Calculated properties

Calculations on a (100)-oriented surface of Ta2NbSi2 (No. 127) (13.4 Å thick film) with PBEsol yield a density of states within about 0.2 eV of the Fermi level of 0.614 states/eV per atom. Calculations on the (010) surface of Pd2SnP (Pnma) (9.2 Å film) with HSE06 yield a density of states within about 0.2 eV of the Fermi level of 0.369 states/eV per atom. Calculations on MnAuAg (No. 107) with PBEsol yield a density of states within about 0.2 eV of the Fermi level of 0.316 states/eV per atom, a mean Fermi velocity of 7.674 10⁵ m/s, a spin polarisation near the Fermi level of -5.82 %, an elastic constant C11 of 140.1 GPa, an elastic constant C12 of 142.9 GPa and an elastic constant C13 of 112.8 GPa. With PBEsol, we obtain for the (001) surface of YNiAl3 (Pnma) (5.3 Å film) a density of states within about 0.2 eV of the Fermi level of 0.632 states/eV per atom. With WC, we obtain for a (001)-oriented surface of C54 titanium digermanide (No. 70) (4.4 Å thick film) a density of states within about 0.2 eV of the Fermi level of 0.730 states/eV per atom. With vdW-DF-C09, we obtain for a (100)-oriented surface of KMnTe2 (No. 119) (8.5 Å thick film) a density of states within about 0.2 eV of the Fermi level of 0.356 states/eV per atom, a spin polarisation near the Fermi level of 54.22 % and a largest spin moment on one atom of 4.012 μB. With HSEsol, we obtain for La3Pt2NiZnSn2 (Amm2) a density of states within about 0.2 eV of the Fermi level of 0.521 states/eV per atom. With HSE06, we obtain for ScHfCu (No. 129) a density of states within about 0.2 eV of the Fermi level of 0.704 states/eV per atom. With HSE06, we obtain for a (110)-oriented surface of ordered Mg0.8Zn0.2Ag (No. 123) (4.6 Å thick film) a density of states within about 0.2 eV of the Fermi level of 0.411 states/eV per atom. With r²SCAN, we obtain for a (110)-oriented surface of titanium monoselenide (No. 62) (6.0 Å thick film) a density of states within about 0.2 eV of the Fermi level of 0.687 states/eV per atom. Calculations on the (110) surface of AmP (Fm-3m) (8.0 Å film) with PBEsol+SOC yield a density of states within about 0.2 eV of the Fermi level of 1.748 states/eV per atom, a largest spin moment on one atom of 5.945 μB and a largest orbital moment on one atom, in size of 1.144 μB. Calculations on the (110) surface of Ni3Cu (P4/mmm) (7.0 Å film) with r²SCAN yield a density of states within about 0.2 eV of the Fermi level of 1.163 states/eV per atom, a spin polarisation near the Fermi level of -74.75 % and a largest spin moment on one atom of 0.865 μB.